Relaxed structures from a DFT study of O on Se's site in Ge4Se3S (P-1)

They can include metastable forms and reference structures, such as a clean host or a free molecule. Learned potentials proposed many of the starting structures, and made any amorphous part.

A periodic cell (Ge72OS18Se53), relaxed in r2SCAN+rVV10:
144
Lattice="7.2487 8.5952 -10.8559 7.1351 8.7137 10.8612 10.3895 -8.62 10.8881" pbc="T T T"
S 5.513 6.415 -7.073
Se 7.858 9.304 -6.953
Ge 7.897 6.748 -6.747
Ge 10.382 9.715 -6.689
Ge 7.552 4.623 -4.124
Ge 10.024 7.597 -4.12
Se 10.079 5.042 -3.85
S 12.411 7.974 -3.796
Se 4.702 2.163 -1.649
Se 10.58 2.157 -1.646
Se 7.11 5.067 -1.631
Se 13.002 5.066 -1.625
Se 9.489 7.941 -1.633
Se 11.92 10.85 -1.624
Ge 2.172 1.853 -1.455
Ge 8.054 1.833 -1.438
Ge 13.928 1.84 -1.418
Ge 4.6 4.696 -1.357
Ge 6.958 7.615 -1.434
Ge 12.848 7.613 -1.429
Ge 11.77 13.398 -1.436
Ge 10.488 4.689 -1.349
Ge 9.408 10.478 -1.338
Ge 10.834 6.835 1.343
Ge 16.707 6.797 1.328
Ge 15.642 12.617 1.337
Ge 6.056 1.046 1.356
Ge 11.97 1.045 1.356
Ge 8.467 3.923 1.417
Ge 14.406 3.937 1.402
Ge 13.281 9.7 1.428
Ge 17.878 1.46 1.525
Se 9.45 0.686 1.623
Se 15.365 0.759 1.643
Se 5.938 3.581 1.632
Se 11.894 3.584 1.635
Se 8.317 6.467 1.623
Se 14.192 6.477 1.626
Se 16.647 9.319 1.634
Se 10.754 9.371 1.636
Se 13.129 12.25 1.624
Se 15.572 15.157 1.632
Se 3.555 0.684 1.655
O 17.986 3.365 2.166
S 14.942 3.542 3.739
S 4.148 -2.23 3.802
S 10.029 -2.219 3.8
S 3.041 3.536 3.843
S 8.944 3.55 3.784
Se 17.152 6.377 3.804
Se 5.351 6.485 3.84
Se 11.244 6.49 3.848
S 7.826 9.336 3.79
S 13.713 9.34 3.799
Se 16.059 12.244 3.836
Se 10.17 12.277 3.841
Se 6.488 0.709 3.852
Se 12.364 0.721 3.858
Ge 17.373 3.809 4.005
Ge 6.536 -1.846 4.122
Ge 12.419 -1.835 4.133
Ge 9.016 1.125 4.112
Ge 14.9 1.136 4.116
Ge 5.43 3.941 4.115
Ge 11.326 3.94 4.121
Ge 7.885 6.911 4.113
Ge 13.774 6.909 4.119
Ge 19.642 6.883 4.139
Ge 10.213 9.721 4.124
Ge 16.102 9.69 4.118
Ge 12.695 12.694 4.113
Ge 6.176 -3.975 6.733
Ge 8.66 -0.997 6.723
Ge 5.103 1.806 6.74
Ge 10.997 1.789 6.728
Ge 7.576 4.774 6.724
Ge 13.474 4.753 6.727
Ge 15.786 7.548 6.735
Ge 9.902 7.574 6.727
Ge 12.367 10.537 6.722
Ge 18.251 10.525 6.728
Ge 12.055 -3.975 6.771
Ge 14.532 -1.016 6.755
Ge 16.869 1.784 6.762
Ge 19.336 4.749 6.757
Se 8.705 -3.551 6.985
Se 14.582 -3.571 7.032
Se 7.632 2.222 7.003
Se 13.527 2.203 7.006
S 9.962 5.149 7.048
Se 12.431 7.984 6.995
Se 18.31 7.97 7.007
S 11.047 -0.637 7.064
S 16.919 -0.645 7.088
Se 19.397 2.198 7.051
S 15.855 5.127 7.071
S 21.723 5.134 7.086
S 14.753 10.913 7.053
S 20.636 10.91 7.07
Se 8.128 -0.659 9.218
Se 13.996 -0.672 9.243
Se 10.558 2.24 9.219
Se 7.05 5.132 9.214
Se 12.927 5.106 9.214
Se 18.809 5.105 9.247
Se 9.469 8.021 9.22
Se 15.344 8.004 9.226
Se 9.209 -6.411 9.255
Se 11.605 -3.537 9.269
Se 16.429 2.227 9.256
Se 21.224 8.011 9.252
Ge 11.469 -0.985 9.44
Ge 10.403 4.784 9.417
Ge 16.279 4.775 9.443
Ge 9.086 -3.875 9.483
Ge 8.047 1.878 9.504
Ge 13.917 1.865 9.518
Ge 12.834 7.639 9.5
Ge 18.712 7.638 9.519
Ge 6.956 7.665 9.498
Ge 15.303 -1.846 12.224
Ge 14.28 3.984 12.211
Ge 20.161 4.005 12.225
Ge 11.928 1.062 12.295
Ge 17.783 1.069 12.306
Ge 10.853 6.864 12.298
Ge 16.733 6.854 12.292
Ge 22.652 6.903 12.303
Ge 12.606 -4.808 12.443
Se 12.768 -2.208 12.521
Se 15.254 0.714 12.509
Se 11.765 3.613 12.483
Se 17.643 3.622 12.504
Se 14.204 6.522 12.496
Se 20.108 6.549 12.511
S 12.338 0.718 14.666
Se 14.686 3.645 14.713
Ge 14.727 1.088 14.992
Ge 11.342 4.058 14.974
Ge 17.215 4.068 14.993
Ge 14.408 -1.035 17.615
Ge 16.869 1.943 17.621
Se 16.934 -0.609 17.889
S 19.256 2.315 17.923

A periodic cell (Ge72OS18Se53, charge -2), relaxed in r2SCAN+rVV10:
144
Lattice="7.2487 8.5952 -10.8559 7.1351 8.7137 10.8612 10.3895 -8.62 10.8881" pbc="T T T"
S 5.494 6.481 -7.093
Ge 7.861 7.01 -6.83
Ge 10.366 9.759 -6.699
Ge 13.435 4.631 -4.098
Ge 7.564 4.662 -4.102
Ge 10.041 7.612 -4.128
Se 10.099 5.057 -3.827
S 12.431 7.985 -3.783
Se 4.716 2.178 -1.619
Se 10.591 2.172 -1.635
Se 7.141 5.084 -1.613
Se 13.032 5.07 -1.61
Se 9.504 7.96 -1.634
Se 11.93 10.861 -1.626
Ge 2.178 1.863 -1.462
Ge 13.945 1.84 -1.394
Ge 8.07 1.857 -1.424
Ge 6.979 7.622 -1.445
Ge 12.868 7.61 -1.409
Ge 9.414 10.493 -1.361
Ge 11.772 13.412 -1.427
Ge 4.605 4.698 -1.252
Ge 10.518 4.7 -1.31
Ge 15.647 12.675 1.348
Ge 6.133 1.034 1.37
Ge 12.062 1.062 1.402
Ge 18.141 2.372 1.364
Ge 10.916 6.806 1.372
Ge 16.793 6.85 1.398
Ge 8.645 3.853 1.462
Ge 13.321 9.714 1.45
Se 3.609 0.717 1.649
Se 9.457 0.673 1.634
Se 15.211 0.771 1.646
Se 6.11 3.562 1.633
Se 11.976 3.557 1.623
Ge 14.857 3.775 1.567
Se 8.415 6.42 1.634
Se 14.328 6.387 1.646
Se 10.796 9.356 1.642
Se 16.661 9.393 1.636
Se 13.145 12.268 1.633
Se 15.548 15.213 1.597
O 16.972 3.748 2.058
Se 18.27 0.955 3.677
S 4.131 -2.202 3.803
S 9.99 -2.245 3.819
S 3.238 3.547 3.812
S 9.031 3.515 3.825
Se 5.431 6.447 3.847
S 7.877 9.317 3.78
S 13.756 9.331 3.806
Se 10.189 12.277 3.847
Se 16.05 12.316 3.847
Se 6.487 0.706 3.88
Se 12.289 0.691 3.93
Ge 17.172 3.934 3.941
Se 11.338 6.452 3.855
Se 17.138 6.563 3.89
S 14.741 3.529 3.961
Ge 12.373 -1.85 4.146
Ge 6.518 -1.836 4.142
Ge 9.05 1.094 4.107
Ge 14.859 1.079 4.099
Ge 5.61 3.894 4.123
Ge 11.448 3.864 4.052
Ge 7.949 6.89 4.103
Ge 13.86 6.88 4.092
Ge 19.648 6.89 4.148
Ge 10.264 9.718 4.119
Ge 16.133 9.74 4.12
Ge 12.716 12.768 4.118
Ge 14.544 -1.028 6.742
Ge 5.131 1.815 6.739
Ge 11.012 1.789 6.741
Ge 16.879 1.784 6.706
Ge 7.599 4.788 6.746
Ge 13.477 4.754 6.74
Ge 19.36 4.764 6.736
Ge 9.925 7.577 6.733
Ge 15.797 7.57 6.74
Ge 18.256 10.543 6.739
Ge 12.083 -3.967 6.781
Ge 8.674 -0.985 6.757
Ge 12.375 10.567 6.754
Se 8.721 -3.543 7.017
Se 7.656 2.236 7.037
Se 19.409 2.207 7.021
Se 12.444 8.006 7.024
Se 18.32 7.992 7.037
Se 14.598 -3.573 7.062
S 11.057 -0.64 7.105
S 16.938 -0.632 7.063
Se 13.531 2.201 7.054
S 15.867 5.147 7.075
S 21.745 5.134 7.082
S 9.988 5.16 7.077
S 14.76 10.947 7.065
S 20.636 10.92 7.084
Se 9.219 -6.425 9.216
Se 14.025 -0.672 9.248
Se 8.145 -0.644 9.249
Se 16.448 2.234 9.227
Se 10.571 2.253 9.242
Se 12.942 5.122 9.239
Se 18.82 5.112 9.231
Se 7.046 5.161 9.236
Se 9.471 8.04 9.223
Se 15.355 8.025 9.237
Se 21.243 8.009 9.243
Se 11.632 -3.558 9.296
Ge 10.418 4.797 9.446
Ge 16.294 4.777 9.44
Ge 9.108 -3.897 9.508
Ge 11.503 -1 9.484
Ge 8.062 1.895 9.535
Ge 18.734 7.646 9.547
Ge 6.95 7.705 9.52
Ge 12.847 7.656 9.528
Ge 13.944 1.864 9.55
Ge 15.291 -1.872 12.247
Ge 14.292 3.993 12.226
Ge 20.163 3.996 12.234
Ge 17.808 1.038 12.304
Ge 11.936 1.085 12.306
Ge 10.832 6.9 12.289
Ge 16.718 6.863 12.307
Ge 22.54 7.012 12.291
Ge 13.164 -4.841 12.366
Se 12.804 -2.253 12.548
Se 15.282 0.695 12.517
Se 11.786 3.63 12.5
Se 17.652 3.586 12.509
Se 14.186 6.518 12.518
Se 20.02 6.516 12.516
S 12.378 0.729 14.672
Se 14.691 3.626 14.727
Ge 14.759 1.077 14.998
Ge 17.212 4.047 14.998
Ge 11.323 4.099 14.987
Ge 14.428 -1.04 17.597
Ge 16.878 1.944 17.58
Se 16.947 -0.604 17.885
S 19.264 2.316 17.912

A periodic cell (Ge72OS18Se53, charge -1, atomic moments summing to 0.5 μB), relaxed in r2SCAN+rVV10:
144
Lattice="7.2487 8.5952 -10.8559 7.1351 8.7137 10.8612 10.3895 -8.62 10.8881" pbc="T T T"
S 5.503 6.481 -7.074
Ge 7.882 6.913 -6.781
Ge 10.372 9.741 -6.687
Ge 7.561 4.641 -4.124
Ge 10.041 7.608 -4.123
Se 10.087 5.052 -3.841
S 12.43 7.981 -3.785
Se 4.722 2.165 -1.652
Se 10.584 2.174 -1.638
Se 7.136 5.079 -1.628
Se 13.014 5.07 -1.616
Se 9.498 7.955 -1.635
Se 11.93 10.854 -1.62
Ge 2.193 1.844 -1.463
Ge 13.944 1.834 -1.386
Ge 8.059 1.855 -1.429
Ge 6.971 7.624 -1.442
Ge 12.86 7.611 -1.413
Ge 11.769 13.4 -1.423
Ge 4.623 4.695 -1.328
Ge 10.502 4.702 -1.333
Ge 9.415 10.489 -1.345
Ge 15.628 12.674 1.331
Ge 6.087 1.042 1.369
Ge 11.987 1.054 1.398
Ge 10.866 6.832 1.362
Ge 16.738 6.81 1.389
Ge 13.297 9.734 1.444
Ge 17.925 2.096 1.489
Ge 8.53 3.898 1.452
Se 9.438 0.682 1.643
Se 5.995 3.577 1.643
Se 11.893 3.583 1.636
Ge 14.477 3.875 1.554
Se 8.354 6.452 1.634
Se 14.231 6.461 1.648
Se 10.772 9.375 1.641
Se 16.64 9.359 1.63
Se 13.123 12.285 1.63
Se 15.546 15.21 1.613
Se 3.583 0.696 1.658
Se 15.287 0.807 1.651
O 17.146 3.617 2.185
S 4.132 -2.208 3.803
S 10.003 -2.227 3.817
Se 18.265 0.85 3.831
S 3.119 3.549 3.793
S 8.949 3.548 3.818
Se 5.379 6.477 3.847
S 7.852 9.339 3.794
S 13.734 9.359 3.807
Se 10.179 12.288 3.849
Se 16.042 12.297 3.833
Se 6.476 0.715 3.872
Se 12.296 0.704 3.909
S 14.651 3.582 3.934
Se 11.273 6.482 3.86
Se 17.114 6.513 3.877
Ge 17.098 3.902 4.029
Ge 6.517 -1.833 4.142
Ge 12.389 -1.842 4.149
Ge 9.011 1.123 4.125
Ge 14.831 1.143 4.111
Ge 5.5 3.932 4.139
Ge 11.352 3.916 4.11
Ge 7.907 6.912 4.115
Ge 13.802 6.92 4.118
Ge 19.634 6.859 4.131
Ge 10.243 9.731 4.126
Ge 16.121 9.734 4.116
Ge 18.563 12.683 4.131
Ge 12.706 12.762 4.116
Ge 6.186 -3.977 6.75
Ge 14.547 -1.013 6.747
Ge 5.126 1.808 6.741
Ge 16.882 1.784 6.71
Ge 7.592 4.771 6.747
Ge 9.915 7.561 6.73
Ge 12.383 10.544 6.721
Ge 18.261 10.532 6.739
Ge 12.07 -3.977 6.774
Ge 8.673 -0.996 6.751
Ge 11 1.789 6.753
Ge 13.456 4.757 6.752
Ge 19.341 4.762 6.752
Ge 15.779 7.567 6.751
Se 8.715 -3.551 7.02
Se 14.595 -3.568 7.044
Se 7.649 2.223 7.031
Se 19.407 2.211 7.041
Se 12.437 7.992 7.023
Se 18.308 7.983 7.037
S 11.056 -0.638 7.098
S 16.936 -0.64 7.073
Se 13.517 2.206 7.058
S 9.977 5.142 7.069
S 15.84 5.148 7.087
S 21.732 5.135 7.088
S 14.765 10.927 7.055
S 20.643 10.912 7.091
Se 8.137 -0.655 9.239
Se 14.018 -0.675 9.247
Se 10.562 2.248 9.246
Se 16.446 2.238 9.238
Se 7.046 5.141 9.237
Se 12.923 5.114 9.246
Se 18.805 5.11 9.245
Se 9.478 8.018 9.219
Se 15.346 8.026 9.244
Se 9.218 -6.419 9.256
Se 11.625 -3.555 9.28
Se 21.235 8.007 9.256
Ge 10.402 4.789 9.447
Ge 9.104 -3.884 9.518
Ge 11.496 -1.004 9.475
Ge 8.058 1.881 9.535
Ge 16.278 4.775 9.453
Ge 12.839 7.65 9.529
Ge 18.722 7.643 9.544
Ge 6.957 7.68 9.52
Ge 13.946 1.862 9.554
Ge 15.312 -1.834 12.232
Ge 14.277 3.996 12.222
Ge 20.164 4.021 12.236
Ge 13.102 -4.85 12.332
Ge 11.918 1.075 12.295
Ge 17.793 1.069 12.31
Ge 10.831 6.879 12.291
Ge 16.708 6.861 12.306
Ge 22.593 7.017 12.307
Se 12.815 -2.273 12.513
Se 15.263 0.722 12.511
Se 11.772 3.62 12.499
Se 17.646 3.618 12.513
Se 14.178 6.529 12.517
Se 20.061 6.551 12.525
S 12.363 0.697 14.657
Se 14.676 3.64 14.725
Ge 14.739 1.083 14.994
Ge 17.2 4.064 15
Ge 14.417 -1.038 17.611
Ge 16.878 1.934 17.619
Se 16.942 -0.616 17.896
S 19.268 2.306 17.922

A periodic cell (Ge32OS8Se23), relaxed in r2SCAN+rVV10:
64
Lattice="-11.7588 0.0165 -0.0215 3.5389 -2.9523 -10.8487 -3.7098 -11.5476 0.0072" pbc="T T T"
Ge -11.541 -13.145 -9.577
Ge -7.096 -7.688 -9.563
Ge -5.795 -13.478 -9.511
Ge -9.522 -10.756 -9.523
Ge -1.124 -7.698 -9.522
Ge -3.36 -10.554 -9.381
Ge -4.534 -4.843 -9.449
Ge 1.392 -4.702 -9.448
O -11.253 -11.345 -9.268
Se -9.597 -8.077 -9.251
Se -8.318 -13.851 -9.233
Se -2.425 -13.694 -9.22
Se -5.872 -10.947 -9.242
Se -3.642 -8.018 -9.245
Se -1.152 -5.165 -9.232
Se -7.062 -5.144 -9.244
S -8.877 -10.965 -7.093
Se -6.604 -8.023 -7.061
S -4.093 -5.153 -7.07
S -9.963 -5.09 -7.097
S -3.04 -10.892 -6.967
Se -0.709 -7.95 -6.983
Se -1.698 -2.253 -7.016
Se -7.578 -2.157 -7.042
Ge -6.522 -10.561 -6.757
Ge -4.081 -7.571 -6.766
Ge -9.933 -7.533 -6.792
Ge -7.578 -4.693 -6.759
Ge -8.78 -13.346 -6.724
Ge -2.88 -13.329 -6.744
Ge -1.695 -4.797 -6.737
Ge -0.882 -10.307 -6.009
Ge -4.44 -9.796 -4.199
Ge -7.928 -6.96 -4.182
Ge -2.03 -6.863 -4.178
Ge -11.318 -3.958 -4.168
Ge -5.443 -3.975 -4.156
Ge -8.936 -1.205 -4.171
Ge -3.11 -1.206 -4.161
Ge -10.197 -9.783 -4.132
S -1.992 -9.357 -3.898
Se -11.283 -6.497 -3.856
Se -5.411 -6.527 -3.871
Se -10.148 -12.309 -3.814
Se -4.302 -12.313 -3.837
S -7.836 -9.382 -3.814
S -8.925 -3.599 -3.827
S -3.056 -3.614 -3.796
Se -10.729 -9.38 -1.664
Se -4.845 -9.386 -1.693
Se -8.364 -6.478 -1.669
Se -2.493 -6.497 -1.662
Se -11.857 -3.586 -1.67
Se -9.411 -0.707 -1.683
Se -5.962 -3.631 -1.647
Se -3.531 -0.706 -1.642
Ge -13.21 -9.762 -1.43
Ge -7.363 -9.728 -1.412
Ge -4.989 -6.865 -1.379
Ge -8.486 -3.951 -1.431
Ge -2.612 -3.955 -1.407
Ge -10.859 -6.841 -1.334
Ge -6.022 -1.103 -1.296
Ge -0.173 -1.069 -1.32

A periodic cell (Ge32OS8Se23, charge -2), relaxed in r2SCAN+rVV10 with forces of up to 0.16 eV/Å left:
64
Lattice="-11.7588 0.0165 -0.0215 3.5389 -2.9523 -10.8487 -3.7098 -11.5476 0.0072" pbc="T T T"
Ge -10.154 -10.428 -9.628
Ge -5.815 -13.538 -9.483
Ge -3.501 -10.65 -9.541
Ge -6.945 -7.716 -9.539
Ge -4.434 -4.865 -9.452
Ge 1.356 -4.735 -9.477
Ge -0.827 -7.987 -9.364
Se -6.018 -10.939 -9.298
Se -3.479 -8.128 -9.285
Se -6.978 -5.18 -9.255
Se -1.134 -5.006 -9.281
Se -8.319 -13.898 -9.228
Se -2.4 -13.769 -9.206
Ge -11.735 -13.039 -9.181
Se -9.46 -7.958 -9.245
O -0.171 -9.912 -9.057
Ge -12.193 -10.958 -7.429
S -8.955 -10.984 -7.186
S -2.899 -10.952 -7.223
Se -6.511 -8.055 -7.055
S -3.988 -5.254 -7.098
S -9.894 -5.089 -7.103
Se -1.718 -2.18 -7.004
Se -0.681 -7.776 -6.89
Se -7.506 -2.411 -6.92
Ge -2.935 -13.312 -6.77
Ge -6.592 -10.608 -6.845
Ge -3.94 -7.682 -6.836
Ge -7.498 -4.92 -6.786
Ge -1.576 -4.846 -6.83
Ge -8.743 -13.332 -6.737
Ge -9.967 -7.482 -6.741
Ge -10.243 -9.761 -4.252
Ge -2.01 -6.99 -4.187
Ge -7.92 -6.946 -4.206
Ge -8.992 -1.152 -4.207
Ge -3.094 -1.181 -4.17
Ge -4.361 -9.729 -4.131
Ge 0.422 -3.954 -4.124
Ge -5.411 -3.946 -4.149
Se -5.398 -6.508 -3.873
Se -10.182 -12.286 -3.838
Se -4.293 -12.266 -3.821
S -7.852 -9.357 -3.85
S -1.974 -9.374 -3.807
Se -11.281 -6.484 -3.817
S -8.946 -3.568 -3.801
S -3.04 -3.588 -3.764
Se -10.757 -9.373 -1.718
Se -8.374 -6.461 -1.668
Se -5.957 -3.592 -1.664
Se -9.429 -0.673 -1.67
Se -3.544 -0.664 -1.666
Se -4.895 -9.346 -1.638
Se -2.526 -6.446 -1.619
Se -11.85 -3.561 -1.646
Ge -7.428 -9.682 -1.459
Ge -13.28 -9.694 -1.439
Ge -5.039 -6.817 -1.375
Ge -8.479 -3.921 -1.431
Ge -2.612 -3.904 -1.354
Ge -10.859 -6.868 -1.316
Ge -6.034 -1.059 -1.323
Ge -0.163 -1.036 -1.285

A periodic cell (Ge32OS8Se23), relaxed in HSE06:
64
Lattice="-11.7588 0.0165 -0.0215 3.5389 -2.9523 -10.8487 -3.7098 -11.5476 0.0072" pbc="T T T"
Ge -7.025 -7.685 -9.559
Ge -1.116 -7.633 -9.568
Ge -5.863 -13.432 -9.52
Ge -3.464 -10.537 -9.507
Ge -4.533 -4.785 -9.451
Ge 1.408 -4.75 -9.46
Ge -11.68 -13 -9.364
Ge -9.705 -10.654 -9.319
Se -7.064 -5.135 -9.254
Se -1.137 -5.119 -9.251
Se -8.357 -13.802 -9.204
Se -2.425 -13.744 -9.228
Se -5.961 -10.906 -9.238
Se -9.548 -8.058 -9.235
Se -3.62 -8.006 -9.24
O -11.56 -11.098 -8.733
S -2.854 -10.944 -7.187
Se -0.653 -8.085 -7.103
Se -6.571 -7.966 -7.056
S -9.961 -5.124 -7.117
S -4.071 -5.145 -7.091
S -8.868 -10.938 -7.037
Se -7.597 -2.22 -6.967
Se -1.712 -2.223 -7.038
Ge -12.19 -10.64 -6.912
Ge -2.892 -13.329 -6.76
Ge -6.495 -10.502 -6.765
Ge -9.93 -7.545 -6.763
Ge -7.581 -4.779 -6.78
Ge -1.68 -4.77 -6.767
Ge -8.787 -13.34 -6.694
Ge -4.036 -7.551 -6.745
Ge -7.935 -6.934 -4.153
Ge -8.98 -1.146 -4.151
Ge -10.241 -9.73 -4.128
Ge -4.342 -9.729 -4.122
Ge -2.041 -6.944 -4.121
Ge 0.427 -3.957 -4.117
Ge -5.448 -3.944 -4.141
Ge -3.095 -1.161 -4.136
Se -5.409 -6.493 -3.89
Se -10.167 -12.268 -3.821
Se -4.278 -12.271 -3.834
S -7.863 -9.334 -3.79
S -1.973 -9.341 -3.776
Se -11.288 -6.492 -3.846
S -8.954 -3.554 -3.787
S -3.066 -3.571 -3.782
Se -8.365 -6.455 -1.65
Se -11.857 -3.566 -1.651
Se -9.429 -0.676 -1.657
Se -10.755 -9.355 -1.644
Se -4.878 -9.34 -1.641
Se -2.513 -6.46 -1.626
Se -5.965 -3.592 -1.649
Se -3.544 -0.678 -1.644
Ge -13.281 -9.687 -1.433
Ge -7.397 -9.691 -1.425
Ge -10.858 -6.832 -1.351
Ge -5.018 -6.81 -1.404
Ge -8.491 -3.92 -1.427
Ge -2.619 -3.917 -1.415
Ge -6.04 -1.062 -1.33
Ge -0.17 -1.054 -1.339

A periodic cell (Ge32OS8Se23, charge -1, net moment 1 μB), relaxed in HSE06:
64
Lattice="-11.7588 0.0165 -0.0215 3.5389 -2.9523 -10.8487 -3.7098 -11.5476 0.0072" pbc="T T T"
Ge -7.026 -7.678 -9.559
Ge -5.806 -13.482 -9.496
Ge -9.185 -10.729 -9.458
Ge -1.092 -7.679 -9.496
Ge -4.544 -4.816 -9.465
Ge 1.335 -4.664 -9.481
Ge -11.601 -12.389 -9.392
Ge -3.378 -10.634 -9.351
Se -5.91 -10.942 -9.254
Se -9.505 -8.152 -9.258
Se -7.069 -5.138 -9.267
Se -1.191 -5.144 -9.253
Se -8.334 -13.84 -9.225
Se -2.499 -13.724 -9.225
Se -3.592 -8.064 -9.231
O -0.571 -10.926 -8.626
S -8.806 -10.963 -7.117
Se -6.554 -8.014 -7.065
S -4.099 -5.177 -7.099
S -9.976 -5.119 -7.146
Se -7.587 -2.127 -7.077
S -3.142 -10.936 -6.979
Se -0.681 -7.986 -7.022
Se -1.782 -2.263 -7.007
Ge -2.972 -13.363 -6.781
Ge -6.427 -10.559 -6.779
Ge -0.702 -10.609 -6.824
Ge -4.038 -7.584 -6.765
Ge -9.932 -7.545 -6.8
Ge -1.716 -4.81 -6.777
Ge -7.609 -4.68 -6.821
Ge -8.8 -13.36 -6.734
Ge -10.228 -9.71 -4.151
Ge -7.922 -6.929 -4.165
Ge -8.974 -1.165 -4.226
Ge -4.356 -9.741 -4.142
Ge -2.035 -6.941 -4.128
Ge 0.432 -3.962 -4.134
Ge -5.447 -3.928 -4.146
Ge -3.101 -1.165 -4.141
Se -10.171 -12.254 -3.851
Se -5.403 -6.476 -3.878
Se -4.295 -12.278 -3.818
S -7.853 -9.329 -3.791
S -1.98 -9.345 -3.794
Se -11.281 -6.485 -3.83
S -8.944 -3.572 -3.814
S -3.069 -3.569 -3.766
Se -10.746 -9.361 -1.667
Se -8.354 -6.447 -1.668
Se -11.851 -3.571 -1.661
Se -5.979 -3.58 -1.66
Se -9.423 -0.677 -1.703
Se -3.558 -0.664 -1.651
Se -4.879 -9.338 -1.645
Se -2.502 -6.467 -1.629
Ge -13.266 -9.7 -1.462
Ge -7.392 -9.679 -1.41
Ge -5.012 -6.809 -1.392
Ge -8.497 -3.919 -1.444
Ge -2.607 -3.927 -1.391
Ge -6.06 -1.047 -1.355
Ge -10.846 -6.845 -1.321
Ge -0.161 -1.054 -1.327

A periodic cell (Ge32OS8Se23, charge -2), relaxed in HSE06 with forces of up to 0.10 eV/Å left:
64
Lattice="-11.7588 0.0165 -0.0215 3.5389 -2.9523 -10.8487 -3.7098 -11.5476 0.0072" pbc="T T T"
Ge -5.767 -13.449 -9.476
Ge -11.43 -12.122 -9.536
Ge -7.054 -7.712 -9.523
Ge -1.061 -7.642 -9.495
Ge -4.567 -4.8 -9.453
Ge 1.267 -4.661 -9.476
Ge -9.158 -10.759 -9.378
Ge -2.979 -10.756 -9.327
Se -7.093 -5.153 -9.27
Se -8.345 -13.825 -9.217
Se -2.586 -13.754 -9.21
Se -5.784 -10.957 -9.242
Se -3.5 -8.156 -9.231
Se -9.519 -8.146 -9.213
Se -1.246 -5.124 -9.249
O -0.844 -10.763 -8.855
Se -7.621 -2 -7.23
S -8.695 -10.978 -7.072
Se -6.505 -8.063 -7.059
S -4.127 -5.2 -7.098
S -10.003 -5.085 -7.143
Ge -0.59 -10.576 -7.001
Se -0.667 -7.938 -7.014
Se -1.819 -2.253 -6.971
S -3.023 -10.995 -6.935
Ge -7.651 -4.561 -6.867
Ge -6.31 -10.624 -6.813
Ge -4.005 -7.618 -6.801
Ge -9.929 -7.505 -6.784
Ge -1.752 -4.793 -6.769
Ge 0.752 -1.869 -6.771
Ge -8.836 -13.352 -6.743
Ge -4.384 -9.751 -4.176
Ge -7.941 -6.936 -4.155
Ge -9.013 -1.157 -4.198
Ge -3.122 -1.182 -4.168
Ge -10.238 -9.71 -4.128
Ge -2.027 -6.947 -4.13
Ge 0.407 -3.994 -4.116
Ge -5.466 -3.948 -4.147
Se -5.412 -6.496 -3.864
Se -10.206 -12.262 -3.83
Se -4.326 -12.29 -3.822
S -1.989 -9.355 -3.819
S -7.868 -9.332 -3.77
Se -11.292 -6.502 -3.76
S -8.966 -3.554 -3.804
S -3.086 -3.587 -3.767
Se -4.889 -9.364 -1.667
Se -8.355 -6.457 -1.66
Se -11.887 -3.565 -1.65
Se -5.997 -3.595 -1.655
Se -9.47 -0.671 -1.688
Se -3.577 -0.681 -1.659
Se -10.771 -9.379 -1.644
Se -2.51 -6.485 -1.616
Ge -13.307 -9.688 -1.474
Ge -7.403 -9.697 -1.385
Ge -5.021 -6.837 -1.383
Ge -8.512 -3.943 -1.429
Ge -2.637 -3.941 -1.385
Ge -6.073 -1.061 -1.331
Ge -0.21 -1.043 -1.316
Ge -10.85 -6.887 -1.178

A periodic cell (Ge32OS8Se23, charge +2), relaxed in HSE06 with forces of up to 0.17 eV/Å left:
64
Lattice="-11.7588 0.0165 -0.0215 3.5389 -2.9523 -10.8487 -3.7098 -11.5476 0.0072" pbc="T T T"
Ge -1.297 -7.572 -9.925
Ge -11.669 -13.899 -9.665
Ge -5.855 -13.416 -9.553
Ge -6.965 -7.648 -9.596
Ge -3.425 -10.56 -9.479
Ge 1.327 -4.947 -9.482
Ge -4.56 -4.679 -9.473
Se -2.394 -13.969 -9.275
Se -9.431 -8.069 -9.254
Se -3.667 -8.035 -9.255
Se -1.214 -5.157 -9.269
Se -8.342 -13.716 -9.193
Se -5.923 -10.888 -9.223
Se -7.11 -4.99 -9.196
Ge -10.04 -10.496 -8.995
O 0.062 -9.947 -8.037
Se -0.45 -8.256 -7.394
S -2.954 -11.052 -7.097
Se -6.552 -7.898 -7.084
S -9.991 -5.157 -7.096
S -4.114 -5.086 -7.103
Se -1.685 -2.266 -7.06
Se -7.627 -2.003 -7.148
S -8.815 -10.879 -6.945
Ge -1.733 -4.779 -6.777
Ge 0.841 -1.913 -6.769
Ge -8.803 -13.283 -6.686
Ge -6.435 -10.463 -6.736
Ge -9.74 -7.527 -6.729
Ge -4.045 -7.472 -6.747
Ge -7.65 -4.611 -6.684
Ge -12.496 -10.665 -6.327
Ge -5.403 -3.979 -4.155
Ge -10.201 -9.75 -4.11
Ge -4.363 -9.74 -4.11
Ge -7.893 -6.961 -4.14
Ge -2.048 -6.941 -4.071
Ge 0.429 -3.992 -4.135
Ge -8.981 -1.212 -4.082
Ge -3.114 -1.178 -4.148
Se -11.276 -6.521 -3.889
Se -5.36 -6.532 -3.916
Se -10.18 -12.308 -3.823
Se -4.309 -12.289 -3.841
S -7.82 -9.354 -3.788
S -1.969 -9.355 -3.8
S -8.933 -3.605 -3.822
S -3.037 -3.599 -3.825
Se -8.316 -6.484 -1.664
Se -11.856 -3.579 -1.664
Se -3.538 -0.705 -1.664
Se -10.739 -9.379 -1.642
Se -4.851 -9.374 -1.631
Se -2.473 -6.482 -1.601
Se -5.959 -3.609 -1.637
Se -9.429 -0.693 -1.634
Ge -2.61 -3.939 -1.458
Ge -13.27 -9.7 -1.445
Ge -7.374 -9.715 -1.421
Ge -4.976 -6.853 -1.433
Ge -10.816 -6.849 -1.401
Ge -8.485 -3.955 -1.444
Ge -0.175 -1.077 -1.385
Ge -6.027 -1.06 -1.328
